First-principles data

Crystal	Space group	Case	Method	Remark	Result
RuNiCu2Al4	Cmmm	-	DFT (LDA)	-	density of states within about 0.4 eV of the Fermi level 0.388 states/eV per atom
Ba3TaNbO8	R3m	-	SevenNet-l3i5+D3(BJ) (machine-learned potential)	-	highest zone-centre vibration of the computed cell 855.8 cm⁻¹; energy of mixing from Ba3Nb2O8 and Ba3Ta2O8 in the R-3m structure -0.284 meV/atom
IrSi	P213	(001) slab, 7.1 Å film	DFT-PBE	doubtful: it includes the strain energy of another functional's geometry	surface energy 1.27 J/m2
LiInOTe	Pmm2	Ga substituting for In, 1 in 8	DFT (LDA)	-	lattice constant a 3.671 Å; lattice constant b 4.034 Å; lattice constant c 5.335 Å; mean distance from the doped site to its 2 nearest neighbours 1.874 Å; change in volume per atom -1.363 %